Computed values

When a single layer of Ga2S3 adopting an α-In2Se3-type lattice (at +2% biaxial strain, uniform polarization reversal at fixed lattice, starting with the fourfold metal below and sixfold above, s is the path length over all atoms) is calculated with r²SCAN+rVV10 (remark: not checked against measurements), the vacuum-to-vacuum electrostatic potential step (top minus bottom, s = 2.14 Å) is 0.00 V.